1. PdLiCsF$_{6}$ (space group P312, #149): SevenNet-0 (machine-learned potential) elastic stiffness coefficient c$_{44}$ 10.91 GPa, ν$_{VRH}$ 0.320, longitudinal acoustic velocity (polycrystalline average) 3.181 km s⁻¹, polycrystalline shear wave velocity 1.637 km s⁻¹, elastic-constant Debye temperature T$_{D}$ 207.4 K
2. ordered Mg$_{0.5}$Cd$_{0.5}$S (space group R3m, #160): LDA relative energy vs. the P$\bar{4}$m2 polymorph 1.95 meV/atom
3. Sr2AgP (space group R-3m): mBJ reciprocal of the direction-averaged inverse hole effective mass 2.376 mₑ
4. Ru$_{3}$TaB (space group Pm$\bar{3}$m, #221): SevenNet-0 (machine-learned potential) longitudinal acoustic velocity (polycrystalline average) 5.380 km s⁻¹, polycrystalline shear wave velocity 2.393 km s⁻¹, elastic-constant Debye temperature T$_{D}$ 337.3 K
5. Be$_{3}$Hg$_{2}$S$_{5}$ (space group R3m, #160): HSE06 formation energy -0.7 eV atom⁻¹
6. NbWSi (space group Pmmn, #59): PBEsol room-temperature resistivity 30 uOhm cm
7. CoMnBaP$_{2}$ (space group I$\bar{4}$m2, #119): r²SCAN (remark: without LO-TO splitting) highest-frequency Γ mode without LO–TO splitting 430 cm-1
8. CsHO (space group Cmc2$_{1}$, #36), biaxially strained by -3% in the (001) plane: MACE-MPA-0 (machine-learned potential) (remark: without LO-TO splitting) highest-frequency Γ mode without LO–TO splitting 3530 cm-1
9. Zn$_{2}$BeS$_{3}$ (space group P3m1, #156): LDA (VWN) calculated smallest direct gap 2.572 eV
10. V$_{2}$MgO$_{6}$ (space group C2/m, #12), -3.6% strain along the [100] axis, no transverse cell relaxation: PBEsol (remark: doubtful: a label or description may not fit the structure that was computed) minimum optical phonon frequency ω$_{min}$ at the Γ point (imaginary modes negative) 108.0 cm-1, mean high-frequency relative permittivity 4.218
11. Pt$_{5}$Fe$_{4}$ (space group I4/mmm, #139): r²SCAN N(E) within ~0.2 eV of E$_{F}$ 0.805 states/eV per atom, spin polarisation in the vicinity of the Fermi level -55.27 %, largest local magnetic moment (spin contribution) 3.340 μB
12. Mo$_{5}$Nb$_{3}$ (space group P4mm, #99): LDA calculated band gap E$_{g}$ 0.0 eV
13. zinc blende AlAs, biaxially strained by -1.5% in the (001) plane: r²SCAN E$_{strain}$ 3.998 meV/atom, mean biaxial stress (tension positive) -1.894 GPa
14. Cu2ZnSiS4 (space group Pc), +1.5% biaxial strain in the (001) plane, other dimensions held: PBEsol (remark: without LO-TO splitting) highest-frequency Γ mode without LO–TO splitting 484 cm-1
15. ScBi2SbS6 (space group P1): r²SCAN mean high-frequency relative permittivity 8.996, direction-averaged n(0) 2.999
16. CdLiKS$_{2}$ (space group P3m1, #156): r²SCAN formation energy -1.2 eV atom⁻¹